Simulation summary

Formula  Space group  System  Theory  Remark  Average Be–P bond length (3 bonds of the defect Be, 64-site supercell, single k-point) [Å]  Mean P–P distance (defect P to 4 neighbours, 64-site cell, 1 k-point) [Å]  Total spin magnetic moment [μ_B]
zinc-blende InP  F-43m  Be on In's site next to P on In's site, charge +1, Cs symmetry  r2SCAN  further local modes may be missing; the cell may be too small  2.239  2.273  0